Computed values

Crystal	Space group	System	Functional	Remark	E_surf [J/m2]
Pb2SSe2Sn	No. 164	(11-20) surface plane, slab thickness = 6.3 Å	r²SCAN	-	0.55
Ba2CuZn	P63/mmc	(10-10) surface, 11.5 Å film	HSE	doubtful: it includes the strain energy of another functional's geometry	0.53
B4NiZr	No. 65	(110) surface plane, slab thickness = 11.2 Å	GGA-PBEsol	-	3.39
AsBaMn2P	No. 107	(100) surface plane, slab thickness = 5.7 Å	r²SCAN	doubtful: it includes the strain energy of another functional's geometry	1.06